## gaseous TaF4(NHtBu), name: (tert-butylamido)tetrafluorotantalum
ωB97X-D3(BJ) results
shortest centre–ligand Ta–F bond distance: 1.877 angstrom
maximum centre-to-ligand Ta–F distance: 1.887 angstrom
d(Ta–N): 1.937 angstrom
smallest ∠(F–Ta–F): 90 °
largest angle subtended at Ta by two F atoms: 178 °
F-Ta-N bond angle (min.): 89 °

## gaseous TaF5(OMe2), name: (dimethyl ether)pentafluorotantalum
ωB97X-D3(BJ) results
shortest centre–ligand Ta–F bond distance: 1.852 angstrom
maximum centre-to-ligand Ta–F distance: 1.887 angstrom
d(Ta–O): 2.228 angstrom
smallest ∠(F–Ta–F): 88 °
largest angle subtended at Ta by two F atoms: 164 °
F-Ta-O bond angle (min.): 82 °